{"compound": "(101)-oriented alpha-cristobalite SiO₂ with 4.9 Q3 Si-OH surface sites per nm²", "system": "band of the O-H stretch of weakly hydrogen-bonded OH bonded to Si (4 modes per cell) at the reacting site before the step O-H* + MoOCl4 → O-MoOCl3* + HCl, 1.6 nm² cell", "method": "PBEsol", "remark": "not checked against measurements; rough, from few k-points", "IR band intensity per simulation cell (sum over both field directions parallel to the surface) [km/mol]": 2100}
{"compound": "the gas-phase dissociation Sn(OH)3⁺ → Sn(OH)2 + OH⁺", "method": "ωB97M-V//ωB97X-D3(BJ)", "remark": "not checked against measurements", "dissociation energy (T = 0 K) [eV]": 6.67}
{"compound": "one Mo atom on free-standing monolayer 1H-MoS2 with one Mo vacancy", "method": "HSE06+rVV10 on r2SCAN+rVV10 geometries", "remark": "the same calculation in r2SCAN+rVV10 missed its lab check", "−ΔE_ads at the most stable site, relative to the free atom [eV]": 14.28, "relative energy of the deepest site (zero: adatom on pristine sheet) [eV]": -13.07}
{"compound": "CH₃CCH₂/MoSi₂(110) (tetragonal phase, Mo/Si-terminated)", "method": "rev-vdW-DF2", "Bader net charge Q_ads [e]": -1.53, "Δφ on adsorption at 1.25 nm² per adsorbate [eV]": -0.39, "upper end of the adsorbate's harmonic vibrational spectrum [cm^-1]": 2989}
{"compound": "a-InGaZnO₄ with OH coverage of 6.9 nm⁻²", "system": "Ga atom (bonded to 3 Cl, and to O of the surface) of intact adsorbed GaCl3, coverage 0.86 per nm²", "method": "PBEsol ΔSCF on r2SCAN+rVV10 geometries", "remark": "its lab check passed, but had no case like this; one small patch, and a learned potential made the glass; the surface is metastable, as it has a lower form; at best metastable, as a reacted form is lower", "EB(Ga 2p3/2) − EB(substrate Ga 2p3/2) [eV]": 1.90}
{"compound": "amorphous In-Ga-Zn oxide (In:Ga:Zn = 1:3:2)", "system": "O atom (bonded to 1 In and 2 Ga; 2.56 Å from the defect) at interstitial H (charge -1; as H on metal; nearest metals Zn at 1.6 Å, Ga at 2.2 Å, Zn at 2.7 Å, Ga at 2.9 Å and In at 3.0 Å)", "method": "HSE06 on r2SCAN geometries", "remark": "such values missed their lab check; a learned potential made the glass; usually not the lowest form at this charge", "NQCC C_Q for ¹⁷O [MHz]": 5.42}
{"compound": "Si-doped polar orthorhombic (Pca2_1) Hf₀.₅Zr₀.₅O₂ with Si on 3.12% of the cation sites and uncompensated vacancies on 1.56% of the O sites", "system": "stress-free, one quasi-random Zr16Hf15SiO63 cell, uniform polarization reversal through the tetragonal structure", "method": "r2SCAN", "remark": "not checked against measurements", "polarization reversal barrier [meV per formula unit]": 37.4, "end-point energy difference of the switching path (final minus initial) at fixed dopant arrangement [meV per formula unit]": 12.0, "spontaneous polarization Ps (half the switched charge along c) [μC/cm2]": 47.3}
{"compound": "the reaction N2H4* → 2 NH2* on Mo(110) precovered with 8.9 Cl per nm²", "system": "1.12 nm² cell", "method": "r2SCAN+rVV10//rev-vdW-DF2", "remark": "the same calculation in rev-vdW-DF2 missed its lab check on clean surfaces' barriers; the layer rearranges into a higher form than its reference, and a lower one may exist; any barrier to entering the layer is left out", "transition-state energy referenced to the vapour-phase reactant [eV]": 0.26}
{"compound": "the Σ11 (995)/(-3 -3 13)[1-10] asymmetric tilt grain boundary in diamond-cubic Si", "method": "r2SCAN", "remark": "not checked against measurements", "σGB (grain boundary energy) [J m-2]": 0.774, "grain boundary excess volume per unit area [angstrom]": 0.07}
{"compound": "gas-phase reaction Si(NEt2)4 + NH3 → Si(NH2)(NEt2)3 + HNEt2", "method": "PBE0-D3(BJ)", "remark": "not checked against measurements", "enthalpy of reaction at 298 K [kJ mol⁻¹]": -1.6, "entropy of reaction at 298 K and 1 bar [J/(mol K)]": 72}
{"compound": "amorphous oxide with a metal composition of In:Ga:Zn = 1:2:1", "system": "O atom (bonded to 1 In, 1 Ga and 2 Zn at 1.95 to 2.15 Å), defect-free, quenched sample 3", "method": "HSE06 on r2SCAN geometries", "remark": "such values missed their lab check; a learned potential made the glass", "NQCC C_Q for ¹⁷O [MHz]": 2.46}
{"compound": "cubic Al (aluminum)", "space_group": "#225", "system": "under a constant hydrostatic pressure of 8 GPa, in tension along [100], other stresses relaxed, stress and strain counted from the hydrostatic state", "method": "r2SCAN", "remark": "not checked against measurements; approximate; only a few wavevectors were tested", "ideal strength (true stress, limited by phonon instability) [GPa]": 17.2, "nominal tensile strain at the onset of instability [%]": 17.1}
{"compound": "t-phase (P42/nmc) ZrO₂ with La and Ce dopants on 12.5% and 6.25% of the cation sites and compensating vacancies on 3.12% of the O sublattice", "system": "stress-free, one quasi-random Zr26La4Ce2O62 cell", "method": "HSE06 on r2SCAN+rVV10 geometries", "remark": "not checked against measurements; the tetragonal cell is distorted, and is tetragonal only on average", "calculated VBM–CBM gap (counting any defect levels) [eV]": 3.7}
{"compound": "gaseous SiF3(NMe2)", "system": "name: (dimethylamino)trifluorosilane", "method": "ωB97M-V without VV10//ωB97X-D3(BJ)", "remark": "not checked against measurements", "average static electronic dipole polarizability [Å³]": 8.30}
{"compound": "In diffusion along the Σ5(310)[001] STGB in fcc Cu", "method": "PBEsol", "remark": "the same calculation in r2SCAN missed its lab check", "diffusion activation energy along [001], including any defect formation [eV]": 1.62, "diffusion activation energy along [13̄0], including any defect formation [eV]": 1.72, "activation energy in the easiest direction minus the bulk value [eV]": -0.18, "activation energy in the easiest direction minus the bulk value, plus the segregation energy [eV]": -1.25}
{"compound": "hydroxylated monoclinic HfO2(-111), with 2.3 terminal OH and 2.3 bridging OH per nm²", "system": "reaction O-H* + AlCl3 → O-AlCl2* + HCl (first ligand exchange), 1.31 nm² cell", "method": "r2SCAN+rVV10", "remark": "other bonds change too; the saddle covers only part of the step; the saddle may be that of another motion", "change in the slab's outward dipole per supercell on going from the initial surface to the saddle point [e Å]": -0.48}
{"compound": "IrF(CO)₃(g) dissociating to IrF(CO)₂(g) and CO(g)", "method": "ωB97M-V//ωB97X-D3(BJ)", "remark": "not checked against measurements", "ΔE_diss(0 K) [eV]": 1.39}
{"compound": "wurtzite ZnO", "space_group": "P63mc", "system": "Ru on Zn's site, charge +1, spin 5/2, about C3v symmetry, nucleus: O with 4 Zn at 1.95 to 1.97 Å, 4.98 Å from the atom with the most spin, mean of 9 alike", "method": "PBEsol on HSE06 geometries", "¹⁷O isotropic hyperfine coupling constant [MHz]": -0.94, "b(¹⁷O) in A∥ = a + 2b [MHz]": -0.29, "¹⁷O nuclear quadrupole coupling e²Qq/h [MHz]": -0.22, "atomic spin population (Voronoi partitioning) [electrons]": 0.007}
{"compound": "Si3Ge (P-4m2) with B on 6.25% of the Ge sites (7.5×10²⁰ cm⁻³)", "system": "ordered alloy, periodic array of neutral dopants, at the undoped r2SCAN lattice, no spin-orbit coupling", "method": "LAK on r2SCAN geometries", "remark": "not checked against measurements", "εv − εF for the undoped host with a jellium background at matched hole concentration [eV]": 0.278}
{"compound": "Pd atom at an interstitial site inside a suspended 2H-MoS₂ monolayer", "method": "dielectric-dependent range-separated hybrid r2SCAN", "remark": "the same atoms are lower as another defect; such values missed their lab check", "(0/−) defect level above the top of the valence band [eV]": 2.21, "(0/−) defect level below the bottom of the conduction band [eV]": 0.55, "ε(0/-1) vs. vacuum [eV]": -4.45}
{"compound": "isolated neutral Mg–Sr diatomic system", "system": "lowest electronic state found, relative to the separate atoms", "method": "scalar-relativistic ωB97M-V", "remark": "not checked against measurements", "pair interaction energy at an interatomic distance of 0.2 Å [eV]": 8666.4, "pair interaction energy at an interatomic distance of 0.25 Å [eV]": 5410.4, "pair interaction energy at an interatomic distance of 0.3 Å [eV]": 3531.9, "pair interaction energy at an interatomic distance of 0.35 Å [eV]": 2411.4, "pair interaction energy at an interatomic distance of 0.4 Å [eV]": 1718.9, "pair interaction energy at an interatomic distance of 0.45 Å [eV]": 1270.4}
{"compound": "cubic Rh (rhodium)", "space_group": "#225", "system": "Re replacing Rh at the coherent twin interface with (111) twin plane", "method": "PBEsol on r2SCAN geometries", "remark": "not checked against measurements", "ΔE_seg (site adjacent to the fault plane, nearest position, negative = segregation favored) [eV]": -0.061, "ΔE_seg (most favorable site near the fault, negative = segregation favored) [eV]": -0.069}
{"compound": "gas-phase reaction Bi(iPr)3 → BiH(iPr)2 + propene", "method": "ωB97M(2)//PBE0-D3(BJ)", "remark": "not checked against measurements", "enthalpy of reaction at 298 K [kJ mol⁻¹]": 94.8}
{"compound": "polar orthorhombic (Pca21) ZrO2 with Dy on 6.25% of the cation sites and compensating vacancies on 1.56% of the O sites", "system": "stress-free, one quasi-random Zr30Dy2O63 cell, uniform polarization reversal through the tetragonal structure", "method": "r2SCAN", "remark": "not checked against measurements", "polarization reversal barrier [meV per formula unit]": 31.5, "end-point energy difference of the switching path (final minus initial) at fixed dopant arrangement [meV per formula unit]": 15.3, "spontaneous polarization Ps (half the switched charge along c) [μC/cm2]": 46.2}
{"compound": "a-Al₂O₃ with OH coverage of 7.2 nm⁻²", "system": "F atom (in a molecule with no bond to the surface; bonded to S; F-S 1.57 Å) of intact adsorbed SF4, coverage 0.90 per nm²", "method": "PBEsol ΔSCF on r2SCAN+rVV10 geometries", "remark": "its lab check passed, but had no case like this; one small patch, and a learned potential made the glass; the surface is metastable, as it has a lower form; partly dissociated, with a bond stretched by over 18%; at best metastable, as a reacted form is lower; less sure, as electrons probably drifted into a level that the hole pulls down", "F 1s binding energy (referenced to the vacuum level of the adsorbate-free surface, calibrated to one measured line) [eV]": 693.79}
{"compound": "sp²-bonded a-BN", "system": "one NH3 molecule, at one cell's lowest site, centred 2.03 Å from the nearest atom of the undisturbed glass, closest contact N to B 1.53 Å", "method": "r2SCAN+rVV10", "remark": "not checked against measurements; the glass is a bond-switching model; bonds of the glass change; for the intact gas, which may also react with the glass", "solution energy E_sol (gas-phase reference, negative = bound) [eV]": -2.88, "zero-point energy correction to the solution energy [eV]": 0.18}
{"compound": "amorphous In-Ga-Zn oxide (In:Ga:Zn = 2:1:1)", "system": "O atom (bonded to 2 In, 1 Ga and 1 Zn; 3.32 Å from the defect) at an O vacancy (charge 0; the missing O was bonded to 1 In and 2 Ga; nearest metals Ga at 1.6 Å, Ga at 1.6 Å, In at 2.1 Å, Zn at 3.2 Å and In at 3.2 Å)", "method": "LAK on r2SCAN geometries", "remark": "such values missed their lab check; a learned potential made the glass", "NQCC C_Q for ¹⁷O [MHz]": -2.41}
{"compound": "solid Zn(C10H20N3S2)2 (C10H20N3S2 has SMILES CCN(CC)C(=S)N=C([S-])N(CC)CC)", "system": "molecular crystal, space group P21/c, 4 formula units per primitive cell", "method": "r2SCAN+rVV10//rev-vdW-DF2", "remark": "the same calculation in rev-vdW-DF2 missed its lab check on differences between like compounds", "energy of sublimation in the static-lattice approximation [kJ mol⁻¹]": 208.1, "enthalpy of sublimation at 298 K, estimated as the static sublimation energy minus 2RT [kJ mol⁻¹]": 203.1}
{"compound": "gaseous ZnMe(tBu)", "system": "name: (tert-butyl)(methyl)zinc", "method": "binary-encounter-Bethe (BEB) theory on Hartree-Fock orbitals with an ωB97M-V threshold", "remark": "not checked against measurements", "electron-impact total ionization cross section (TICS) at 70 eV [Å²]": 16.8, "electron-impact total ionization cross section (TICS) at 100 eV [Å²]": 16.4, "electron-impact total ionization cross section (TICS) at 200 eV [Å²]": 13.2, "electron-impact total ionization cross section (TICS) at 500 eV [Å²]": 8.03, "electron-impact total ionization cross section (TICS) at 1000 eV [Å²]": 4.98}
{"compound": "Si₀.₅Ge₀.₅(100) with OH and H coadsorbed at the Si and Ge sites, respectively, of every dimer, on alternate sides of the row", "system": "O atom (in CO2; bonded to C; accepting an H bond from O) of reacted CO2 (inserted into a surface Ge-Si bond), coverage 0.82 per nm²", "method": "HSE06 ΔSCF on r2SCAN+rVV10 geometries", "remark": "one random arrangement of the alloy; other products may be lower; less sure, as electrons probably drifted into a level that the hole pulls down", "O 1s binding energy (referenced to the vacuum level of the adsorbate-free surface, calibrated to one measured line) [eV]": 535.91}
{"compound": "monoclinic ordered Hf₀.₅Zr₀.₅O₂", "space_group": "#7", "system": "Mn_Hf, net spin 4 μB at charge -1 and 5 μB at charge -2", "method": "HISS + one-dimensional multiphonon theory with HSE06 coupling", "remark": "the host also self-traps holes; from an extrapolated curve; other routes probably dominate; depends on where the coupling is taken; such values missed their lab check badly, and real capture can be far faster", "hole capture cross-section σp at room temperature via direct multiphonon emission, defect charge q = -2 before capture [cm²]": 6.8e-19}
{"compound": "O-deficient orthorhombic Pca2_1 ZrO₂ with uncompensated vacancies on 3.12% of the O sites", "system": "stress-free, Zr32O62 cell", "method": "r2SCAN+rVV10", "crystal volume per cation-sublattice site [Å³]": 33.77, "mean polar displacement of the anions from their fluorite sites [angstrom]": 0.306}